DFT results

| compound | system | functional | interatomic distance between bonded Ru and O atoms [Å] | shortest Ru-Ru bond distance [Å] | longest Ru–Ru bond length [Å] | interatomic distance of the Ru-N bond (substrate to adsorbate) [Å] |
|---|---|---|---|---|---|---|
| 0.25 ML O(hcp)/Ru(0001)-(2×2) | surface Ru atom (bonded to O and 9 Ru, and to N of the adsorbate; 1.1 Å below the adsorbate-free surface's top heavy atom; one of 2 alike) beside adsorbed atomic N, surface coverage 0.99 nm⁻² | r²SCAN+rVV10 | 2.04 | 2.61 | 2.85 | 1.94 |